First-principles data

[transition-state theory on rev-vdW-DF2//r2SCAN+rVV10] amorphous SiO2 with 4.1 OH per nm², reaction [C2H2N3]* + HfCp(NMe2)3 → NMe2* + [C2H2N3]Hf(C5H5)(NMe2)2 (HfCp(NMe2)3 = (cyclopentadienyl)tris(dimethylamido)hafnium) at a full inhibitor layer of 1,2,4-triazole (bound by triazole + OH* → C2H2N3* + H2O; 3.4 per nm²), 1.45 nm² cell, gas at 10 Pa (remark: not checked against measurements; a higher saddle may lie on the way; an unconfirmed saddle; one patch of a glass that a learned potential made; the by-product is still bonded; the separated products may be too high; the slab has a lower form; with estimated vibrations): log10 of net reaction events per site per second at 150 °C, disregarding competing reactions = -0.7, log10 of net reaction events per site per second at 250 °C, disregarding competing reactions = -1.3, log10 of net reaction events per site per second at 350 °C, disregarding competing reactions = -1.8